Simulation summary

K<sub>2</sub>PtS (space group Cmcm) by the study of doping limits (r2SCAN, against HSE06's band edges) => VBM-referenced Fermi energy at the hole-doping limit -2.68 eV, upper limit of the Fermi level under n-type doping, measured down from the CBM 1.22 eV
τ-manganese aluminum(2 0 1) surface by DFT-r2SCAN => surface energy σ 1.79 J m-2
Mg3TiNi2 (space group Fd-3m) by DFT-r2SCAN => ρ 4.09 g/cm³, energy relative to competing phases -27 meV/atom, cohesive energy of the solid 3.44 eV/atom, DOS(E<sub>F</sub>) 0.43 per eV per atom
SbSrZr (space group P4/nmm) by r2SCAN+rVV10 => ρ 5.72 g/cm³, energy relative to competing phases 87 meV/atom, cohesive energy of the solid 4.45 eV/atom, DOS(E<sub>F</sub>) 0.33 per eV per atom